{"formula": "reaction RuO(cymene)* → Ru(cymene)* + O* on Ru(10-11)", "case": "cymene: p-cymene", "xc": "harmonic transition-state theory on r2SCAN+rVV10//rev-vdW-DF2", "remark": "the same calculation in rev-vdW-DF2 missed its lab check on barriers", "log10(k_rev/s⁻¹) at 300 °C, per site at unit coverages": 7.3}
{"formula": "the reaction CCHC* → CHC* + C* on Rh(211) precovered with 19.7 O per nm²", "case": "1.07 nm² cell", "xc": "harmonic transition-state theory on r2SCAN+rVV10//rev-vdW-DF2", "remark": "the same calculation in rev-vdW-DF2 missed its lab check on clean surfaces' barriers; the surface itself rearranges; the layer rearranges into a higher form than its reference, and a lower one may exist; an adsorbed state may be short-lived; the energy of spin polarization is rev-vdW-DF2's; may include a further rebuilding of the surface; the slab's lower magnetic state isn't used", "log10(k_rev/s⁻¹) at 300 °C, per site at unit coverages": -2.1}